{"compound": "L12 ScIr3", "space_group": "Pm-3m", "method": "DFT-PBEsol", "average volume per atom [Å³ per atom]": 14.8}
{"compound": "cesium strontium bismuth bromide (CsSrBiBr6)", "space_group": "P312", "method": "DFT (r2SCAN)", "unit-cell edge length a [Å]": 7.726, "lattice parameter c [Å]": 7.874, "calculated density [g/cc]": 3.708, "mean distance to the closest neighbouring atom [Å]": 2.986}
{"compound": "Ru7Rh", "space_group": "P-6m2", "method": "DFT (r2SCAN)", "calculated E_gap [eV]": 0.00}
{"compound": "YAgOTe", "space_group": "R-3m", "method": "hybrid DFT (HSE06)", "enthalpy of formation [eV/atom]": -1.87}
{"compound": "barium silver phosphide (Ba2AgP)", "space_group": "R3m", "method": "sX-LDA", "calculated lowest direct bandgap [eV]": 1.191}
{"compound": "intermetallic Nb2MoRu4Rh", "space_group": "P4/mmm", "method": "MACE-MPA-0 (machine-learned potential)", "remark": "without LO-TO splitting", "highest optical phonon frequency at Γ [cm^-1]": 200}
{"compound": "intermetallic Co5Al2", "space_group": "R-3m", "method": "DFT-PBEsol", "C13 [GPa]": 105.2, "C33 [GPa]": 383.1, "C44 [GPa]": 62.50, "largest local spin magnetic moment μ_spin [μB]": 1.673, "VRH Poisson's ratio": 0.350, "polycrystalline longitudinal sound velocity [km s⁻¹]": 6.209}
{"compound": "silver lead bromide (AgPbBr3)", "space_group": "Pm", "system": "under biaxial strain of +2.4% in the (001) plane", "method": "DFT (r2SCAN)", "maximum distance from Br to its first-shell neighbors [Å]": 3.287}
{"compound": "intermetallic ZnHf2In3", "space_group": "P2/m", "method": "r²SCAN+SOC", "electronic density of states near the Fermi level (within about 0.4 eV) [states/eV per atom]": 0.366}
{"compound": "ordered ZnS0.2Se0.8", "space_group": "I-4m2", "method": "r²SCAN+D3(BJ)-ATM", "enthalpy of formation [eV/atom]": -0.87}
{"compound": "intermetallic CaMgZn2Al", "space_group": "I-4m2", "system": "under biaxial strain of +0.75% in the (001) plane", "method": "SOGGA", "softest optical mode frequency at q = 0 (negative if unstable) [cm^-1]": 106.6}
{"compound": "magnesium zinc telluride (Mg3Zn4Te7)", "space_group": "R3m", "method": "DFT (r2SCAN)", "remark": "without LO-TO splitting", "highest optical phonon frequency at Γ [cm^-1]": 295}
{"compound": "intermetallic Ba5In", "space_group": "P4/mmm", "system": "under biaxial strain of -1.2% in the (100) plane", "method": "r²SCAN+SOC", "average volume per atom [Å³ per atom]": 56.2}
{"compound": "intermetallic BaMg2Zn2", "space_group": "C2/m", "method": "BEEF-vdW", "enthalpy of formation [eV/atom]": -0.14}
{"compound": "Cd4MgZnSe5Te", "space_group": "Cm", "system": "biaxially strained by -3% in the (001) plane, cell otherwise fixed", "method": "hybrid DFT (HSE06)", "mean distance to the closest neighbouring atom [Å]": 2.541, "minimum distance from Se to its nearest neighbors [Å]": 2.449, "maximum distance from Se to its first-shell neighbors [Å]": 2.640}
{"compound": "A15 Ti3Pd", "method": "DFT-PBEsol", "electron-phonon coupling constant λ": 0.749, "mean free path of electrons at room temperature [nm]": 1.679}